crystal	case	theory	remark	result
adlayer of dmap on Si-terminated NiSi2(111)	1.54 nm² cell, dmap: 1-dimethylamino-2-propoxide	rev-vdW-DF2	not checked against measurements; the surface itself rearranges; a forced packing, past saturation	mean formation energy per adsorbate (5.2 per nm², against CH4(g), H2O(g), NH3(g) and H2(g)) 4.31 eV; mean formation energy per adsorbate (5.9 per nm², against CH4(g), H2O(g), NH3(g) and H2(g)) 5.19 eV
NH overlayer on Ru(10-11)	periodic surface cell of 0.93 square nanometres	RPBE//rev-vdW-DF2	-	mean formation energy per adsorbate (1.1 per nm², against NH3(g) and H2(g)) -0.41 eV; mean formation energy per adsorbate (4.3 per nm², against NH3(g) and H2(g)) -0.32 eV; mean formation energy per adsorbate (7.6 per nm², against NH3(g) and H2(g)) -0.20 eV; mean formation energy per adsorbate (9.7 per nm², against NH3(g) and H2(g)) -0.01 eV; mean formation energy per adsorbate (10.8 per nm², against NH3(g) and H2(g)) 0.10 eV; mean formation energy per adsorbate (11.9 per nm², against NH3(g) and H2(g)) 0.28 eV
OH on Si-terminated t-MoSi2(112)	periodic surface cell of 1.24 square nanometres	RPBE//rev-vdW-DF2	not checked against measurements	mean formation energy per adsorbate (0.8 per nm², against H2O(g) and H2(g)) -1.09 eV; mean formation energy per adsorbate (3.2 per nm², against H2O(g) and H2(g)) -1.04 eV; mean formation energy per adsorbate (4.8 per nm², against H2O(g) and H2(g)) -1.00 eV
an adlayer of NH on Ru/Si-terminated CsCl-type RuSi(110)	0.97 nm² cell	RPBE//rev-vdW-DF2	not checked against measurements	mean formation energy per adsorbate (1.0 per nm², against NH3(g) and H2(g)) 0.49 eV; mean formation energy per adsorbate (4.1 per nm², against NH3(g) and H2(g)) 0.40 eV
an adlayer of atomic F on Si-terminated TaSi2(10-12)	1.53 nm² cell	RPBE//rev-vdW-DF2	not checked against measurements; the surface itself rearranges; at best metastable in rev-vdW-DF2; may be far too high, as forms that rebuild the surface were set aside	mean formation energy per adsorbate (21.0 per nm², against F2(g)) -3.36 eV
atomic B adlayer on Co(0001)	periodic surface cell of 0.85 square nanometres	RPBE//rev-vdW-DF2	not checked against measurements	mean formation energy per adsorbate (1.2 per nm², against BH3(g) and H2(g)) -0.04 eV
C5H5 adsorbed on W(110)	periodic surface cell of 1.78 square nanometres	optB88-vdW//rev-vdW-DF2	not checked against measurements; a forced packing, past saturation	mean formation energy per adsorbate (4.5 per nm², against CH4(g) and H2(g)) 4.61 eV
(CH3)3CN overlayer on Mo(321)	periodic surface cell of 1.11 square nanometres	optB88-vdW//rev-vdW-DF2	not checked against measurements; a forced packing, past saturation	mean formation energy per adsorbate (5.4 per nm², against CH4(g), NH3(g) and H2(g)) 2.14 eV
an adlayer of atomic N on Sc/Si-terminated ScSi(010) (axes c < a < b)	1.16 nm² cell	rev-vdW-DF2	not checked against measurements	mean formation energy per adsorbate (0.9 per nm², against N2(g)) -0.95 eV
atomic P adlayer on Ir(111)	periodic surface cell of 1.03 square nanometres	RPBE//rev-vdW-DF2	the surface itself rearranges; at best metastable in rev-vdW-DF2	mean formation energy per adsorbate (16.5 per nm², against PH3(g) and H2(g)) -0.43 eV
CHC adlayer on the N/Ti-terminated TiN(100) surface	periodic surface cell of 1.07 square nanometres	r2SCAN+rVV10//rev-vdW-DF2	not checked against measurements; the surface itself rearranges	mean formation energy per adsorbate (5.6 per nm², against CH4(g) and H2(g)) 4.47 eV; mean formation energy per adsorbate (7.5 per nm², against CH4(g) and H2(g)) 4.56 eV; mean formation energy per adsorbate (9.3 per nm², against CH4(g) and H2(g)) 4.71 eV
atomic B adlayer on Pt(111)	periodic surface cell of 1.29 square nanometres	RPBE//rev-vdW-DF2	the surface itself rearranges; lies above a mixture of thinner and denser layers in rev-vdW-DF2	mean formation energy per adsorbate (4.7 per nm², against BH3(g) and H2(g)) -1.50 eV